Calculated properties

compound  case  functional  remark  result
MgAl2O4 glass  reaction Al-O + HF → Al-F + H-O of one molecule with one Al-O bond, at one 1.75 Å bond picked for a low product, with the attacked Al bonded to 4 O, and the leaving O to 2 Al and 1 Mg at angles of 96° and 132° to the bond, before the molecule comes  r²SCAN+rVV10  a learned potential made the glass  QTAIM charge of the attacked Al center 2.47 e; Bader charge q(O) of the leaving atom -1.66 e
LaAlO3 glass  reaction Al-O + H2S → Al-SH + H-O of one molecule with one Al-O bond, at one 1.76 Å bond picked as typical, with the attacked Al bonded to 4 O, and the leaving O to 2 Al and 1 La at angles of 120° and 134° to the bond, before the molecule comes  r²SCAN+rVV10  a learned potential made the glass  QTAIM charge of the attacked Al center 2.46 e; Bader charge q(O) of the leaving atom -1.63 e
HfAl2O5 glass  reaction Al-O + H2 → Al-H + H-O of one molecule with one Al-O bond, at one 1.66 Å bond picked for a low transition state, with the attacked Al bonded to 4 O, and the leaving O to 2 Al at an angle of 139° to the bond, in the product  r²SCAN+rVV10  a learned potential made the glass; other bonds change too; the attacked bond doesn't fully break  QTAIM charge of the attacked Al center 2.48 e; Bader charge q(O) of the leaving atom -1.56 e; Bader effective charge of the attacking H atom from the molecule -0.75 e; AIM charge on the hydrogen atom being transferred 0.67 e
Al2SiO5 glass  reaction Al-O + HBr → Al-Br + H-O of one molecule with one Al-O bond, at one 2.09 Å bond picked for a low transition state, with the attacked Al bonded to 5 O, and the leaving O to 1 Si and 2 Al at angles of 92° and 132° to the bond, with the molecule beside it, before it reacts  r²SCAN+rVV10  a learned potential made the glass  QTAIM charge of the attacked Al center 2.51 e; Bader charge q(O) of the leaving atom -1.66 e; Bader charge q of the Br from the incoming molecule -0.33 e; AIM charge on the hydrogen atom being transferred 0.30 e
amorphous Al3O3N  reaction Al-N + NH3 → Al-NH2 + H-N of one molecule with one Al-N bond, at one 1.92 Å bond picked as typical, with the attacked Al bonded to 2 O and 2 N, and the leaving N to 4 Al at angles of 100°, 101° and 113° to the bond, in the product  r²SCAN+rVV10  a learned potential made the glass; other bonds change too  QTAIM charge of the attacked Al center 2.45 e; Bader charge q(N) of the leaving atom -2.01 e; Bader charge q of the N from the incoming molecule -1.68 e; AIM charge on the hydrogen atom being transferred 0.41 e